DFT results

When the gas-phase reaction La(nPr)3 → LaH(nPr)2 + propene is calculated with transition-state theory on ωB97M(2)//PBE0-D3(BJ) (remark: not checked against measurements; the saddle lies below the separated products), the log10 k∞ (s⁻¹) at 200 °C is 4.9, the log10 k∞ (s⁻¹) at 300 °C is 6.4 and the log10 k∞ (s⁻¹) at 400 °C is 7.6. When the gas-phase reaction SnH3(vinyl) → SnH4 + C2H2 is calculated with transition-state theory on CCSD(T)//PBE0-D3(BJ) (remark: not checked against measurements), the log10 k∞ (s⁻¹) at 200 °C is -25.8, the log10 k∞ (s⁻¹) at 300 °C is -18.8 and the log10 k∞ (s⁻¹) at 400 °C is -13.9. When the gas-phase reaction NiHCl → Ni + HCl is calculated with transition-state theory on r2SCAN-D4//PBE0-D3(BJ) (remark: not checked against measurements; the saddle lies below the separated products; a ground state's spin is unsure; the program warned about an electronic state), the log10 k∞ (s⁻¹) at 200 °C is -7.9, the log10 k∞ (s⁻¹) at 300 °C is -3.9 and the log10 k∞ (s⁻¹) at 400 °C is -1.2. We ran transition-state theory on ωB97M(2)//PBE0-D3(BJ) on the gas-phase reaction SnCl3(O2CH) → SnHCl3 + CO2 (remark: not checked against measurements) and found that its log10 k∞ (s⁻¹) at 200 °C is -6.8, its log10 k∞ (s⁻¹) at 300 °C is -3.3 and its log10 k∞ (s⁻¹) at 400 °C is -0.8. We ran transition-state theory on ωB97M-V//PBE0-D3(BJ) on the gas-phase reaction SbH2(SH) → SbH + H2S (remark: not checked against measurements; the products need a change of spin) and found that its log10 k∞ (s⁻¹) at 200 °C is -5.4, its log10 k∞ (s⁻¹) at 300 °C is -2.1 and its log10 k∞ (s⁻¹) at 400 °C is 0.2. We ran transition-state theory on PBE0-D3(BJ) on the gas-phase reaction Si(NEtMe)(OMe)3 → Si(NHMe)(OMe)3 + C2H4 (remark: not checked against measurements) and found that its log10 k∞ (s⁻¹) at 200 °C is -18.5, its log10 k∞ (s⁻¹) at 300 °C is -13.0 and its log10 k∞ (s⁻¹) at 400 °C is -9.0. We ran transition-state theory on CCSD(T)//PBE0-D3(BJ) on the gas-phase reaction As(NEt2)3 → As(NHEt)(NEt2)2 + C2H4 (remark: not checked against measurements) and found that its log10 k∞ (s⁻¹) at 200 °C is -16.1, its log10 k∞ (s⁻¹) at 300 °C is -10.9 and its log10 k∞ (s⁻¹) at 400 °C is -7.3. We ran transition-state theory on ωB97M(2)//PBE0-D3(BJ) on the gas-phase reaction BEtCl2 → BHCl2 + C2H4 (remark: not checked against measurements) and found that its log10 k∞ (s⁻¹) at 200 °C is -8.3, its log10 k∞ (s⁻¹) at 300 °C is -4.6 and its log10 k∞ (s⁻¹) at 400 °C is -2.0. When the gas-phase reaction BMe2(NEtMe) → BMe2(NHMe) + C2H4 is calculated with transition-state theory on r2SCAN-D4//PBE0-D3(BJ) (remark: not checked against measurements), the log10 k∞ (s⁻¹) at 200 °C is -23.3, the log10 k∞ (s⁻¹) at 300 °C is -16.9 and the log10 k∞ (s⁻¹) at 400 °C is -12.3. When the gas-phase reaction GeCl3(OiPr) → GeHCl3 + Me2CO is calculated with transition-state theory on ωB97M(2)//PBE0-D3(BJ) (remark: not checked against measurements), the log10 k∞ (s⁻¹) at 200 °C is -15.7, the log10 k∞ (s⁻¹) at 300 °C is -10.6 and the log10 k∞ (s⁻¹) at 400 °C is -7.1. We ran transition-state theory on ωB97M(2)//PBE0-D3(BJ) on the gas-phase reaction SiH2(NMe2)2 → SiH(NMe2) + HNMe2 (remark: not checked against measurements) and found that its log10 k∞ (s⁻¹) at 200 °C is -18.3, its log10 k∞ (s⁻¹) at 300 °C is -12.7 and its log10 k∞ (s⁻¹) at 400 °C is -8.8. We ran transition-state theory on ωB97M(2)//PBE0-D3(BJ) on the gas-phase reaction InMe2(NEt2) → InHMe2 + EtN=CHMe (remark: not checked against measurements) and found that its log10 k∞ (s⁻¹) at 200 °C is -1.3, its log10 k∞ (s⁻¹) at 300 °C is 1.3 and its log10 k∞ (s⁻¹) at 400 °C is 3.1.